Calculated properties

amorphous MoO3 with 4.1 × 10¹⁴ OH/cm² (model of Mo native oxide), reaction O-H* + HfCpCl3 → O-Hf(C5H5)Cl2* + HCl (HfCpCl3 = trichloro(cyclopentadienyl)hafnium), simulation cell cross-section 1.46 nm² | r2SCAN+rVV10 (remark: one patch of a glass that a learned potential made) | newly formed Hf-O bond length in the product: 2.26 Å
hcp cobalt in P63/mmc, monovacancy (VCo) | PBEsol (remark: the same calculation in RPBE missed its lab check) | Ω_rel: -3.2 Å³ | dE_f/dε for biaxial strain in the (001) plane, tension positive: 78 meV/% | strain coefficient of the formation energy for uniaxial stress along [100], tension positive: 23 meV/%
OH-terminated amorphous SiO2 (4.1 OH nm⁻²), reaction O-H* + MoCl5 → O-MoCl4* + HCl at a full inhibitor layer of (3-aminopropyl)triethoxysilane (bound by APTES + H* → SiC7H18NO2* + C2H6O; 1.4 per nm²), simulation cell cross-section 1.45 nm² | r2SCAN+rVV10 (remark: an unconfirmed saddle; one patch of a glass that a learned potential made; the slab has a lower form) | H–Cl distance of the forming or breaking bond in the activated complex: 1.70 Å | Mo–O distance of the forming or breaking bond in the activated complex: 1.96 Å | smallest of 3 reacting O–H interatomic distances at the saddle point: 1.00 Å | reacting O-H distance at the transition state, longest of 3: 1.67 Å | Mo–Cl distance of the forming or breaking bond in the activated complex: 2.56 Å
cubic Cu (copper) in Fm-3m, freestanding 1.14 nm thick membrane with (110) surface orientation, made, 9-atomic-layer-thick film | RPBE on rescaled r2SCAN geometries (remark: not checked against measurements) | energy per atom relative to the bulk crystal at 0 K: 0.171 eV atom⁻¹ | excess energy per unit nominal surface area at 0 K: 1.29 J/m²
NH2/NH-terminated β-Si3N4(0001) with 6.0 NH2 nm⁻² and 6.0 NH nm⁻², F atom (bonded to Si; F-Si 1.65 Å; one of 2 alike) of intact adsorbed SiF4, 0.67 nm⁻² coverage | PBEsol ΔSCF on r2SCAN+rVV10 geometries (remark: its lab check passed, but had no case like this) | F 1s BE (vs. E_vac of the adsorbate-free surface, one-point calibration to experiment): 689.48 eV
conversion of adsorbed Al(C2H5)2 and adsorbed Ta(CH3)3Cl2 into adsorbed Al(C2H5)2Cl and adsorbed Ta(CH3)3Cl on Al-terminated Al3Ta(110) | harmonic transition-state theory on rev-vdW-DF2 (remark: this method missed its lab check on barriers) | log10 k_b (s⁻¹ per site, unit coverages) at 300 °C: -3.1
AlN(10-10), with one OH on each top Al and one H on each top N, Hf atom (in C6H18HfN3; bonded to 3 N, and to 2 O of the surface) of the adsorbed product of the step O-H* + Hf(NMe2)4 → O-Hf(NMe2)3* + HNMe2, coverage 1.08 per nm² | HSE06 ΔSCF on r2SCAN+rVV10 geometries (remark: not checked against measurements; the surface is metastable, as it has a lower form; the product may have lower forms; less sure for a transition metal in a compound) | Hf 4f7/2 binding energy shift relative to Hf bonded to 4 N in gas-phase Hf(NMe2)4: -0.48 eV
Al-doped, O-deficient tetragonal Hf0.5Zr0.5O2 (P42/nmc) with Al on 6.25% of cation sites and compensating vacancies on 1.56% of O sites, on a (111) polar-phase template at 0% epitaxial strain, in its own energetically favored orientation, one Hf15Zr15Al2O63 quasirandom configuration | r2SCAN+rVV10 (remark: the tetragonal cell is distorted, and is tetragonal only on average) | V per cation: 33.38 Å³ | σ_∥ (mean in-plane stress, tensile positive): 2.1 GPa
(110) silicon with a SiO2 overlayer, Si dangling bond (backed by three Si, a centre of the Pb family) near the interface, 0.9 Å into the Si from interface 1, total charge 0, reaction: Si• + H2O → Si-OH + H | r²SCAN (remark: one path at one site in one model; the bonds that change differ from those named; the released atom ends up bonded, not free; only H's modes are counted; not checked against measurements) | ZPE correction to the forward barrier (H): -0.211 eV | ZPE correction to the forward barrier (D): -0.149 eV | ZPE correction to the reverse activation energy (H): -0.107 eV | ZPE correction to the reverse activation energy (D): -0.076 eV | ZPE correction to ΔE_rxn with ordinary hydrogen (protium): -0.104 eV | zero-point vibrational energy (ZPVE) correction to the energy of reaction, deuterium case: -0.073 eV
wurtzite ZnO in P63mc, Nb on Zn's site, charge +3, atom: Zn with 3 O at 1.90 Å, 5.4 Å from the defect | r2SCAN ΔSCF (remark: such values missed their lab check, which had only other elements) | ΔBE(Zn 2p) vs. defect-free bulk: 1.65 eV | initial-state term of ΔE_B(Zn 2p) (defective minus perfect crystal): 1.82 eV | core-hole screening component of the zinc 2p XPS chemical shift vs. the defect-free crystal: -0.17 eV
MgO in Fm-3m, recoiling Mg atom, bonded to 6 O, 184-atom cell at 0 K, kicked along [0.39 -0.47 -1], 32° from pointing at a bonded neighbour, on a line that passes 1.1 Å from the O atom 1.8 Å ahead, one trajectory after a recoil of 61.6 eV | PBEsol on r2SCAN geometries (remark: not checked against measurements) | total formation energy of the relaxed residual defects: 9.28 eV
polar orthorhombic (Pca21) HfO2 with Ba on 3.12% of the cation sites and compensating vacancies on 1.56% of the O sites, (111) film at -1% biaxial strain, one quasi-random Hf31BaO63 cell, lowest unconstrained path found for polarization reversal in 32 formula units | HSE06 on r2SCAN+rVV10 geometries | theoretical band gap (at the transition state): 5.64 eV
substitutional Rh on the W site in amorphous W50Si20N30, averaged over sites | PBEsol on r2SCAN geometries (remark: not checked against measurements; a learned potential made the glass; sites were chosen for an easy hop of the host's atom) | solute–vacancy binding energy for an adjacent W vacancy (positive = attraction): 0.32 eV | relative activation energy for vacancy hopping vs W (barrier difference less binding): -1.04 eV
a-In–Ga–Zn–O with cation ratio In:Ga:Zn = 3:1:2, In atom (bonded to 6 O; to 5 O without the defect; 3.27 Å from the defect) at interstitial H (charge -1; as H on metal; nearest metals Ga at 1.6 Å, Zn at 2.1 Å, In at 3.1 Å, Zn at 3.2 Å and In at 3.3 Å) | LAK on r2SCAN geometries (remark: such values missed their lab check, which had only other elements; a learned potential made the glass; usually not the lowest form at this charge; includes a lasting rearrangement of the glass) | QCC C_Q for In-115: -165 MHz
third transition state in the aqueous cleavage of the Si-N bond of Si(NH2)2F-NHSiH3 (a cluster model of silicon nitride) by acid hydrolysis with H3O⁺, 2 further explicit waters, etchant at 1 mol/L, associative path; at this point: Si-O forms | ωB97M-V/SMD//B3LYP-D4 | WBI of the Si–N bond to the leaving group: 0.75 | intrinsic atomic orbital (IAO) charge on the Si center: 1.86 e | IAO charge on the leaving N: -1.21 e | forming-bond Si–O Wiberg index: 0.06
a-In–Ga–Zn–O with cation ratio In:Ga:Zn = 2:1:2, In atom (bonded to 5 O at 2.09 to 2.31 Å), no defects, quench #4 | LAK on r2SCAN geometries (remark: such values missed their lab check, which had only other elements; a learned potential made the glass) | QCC C_Q for In-115: 166 MHz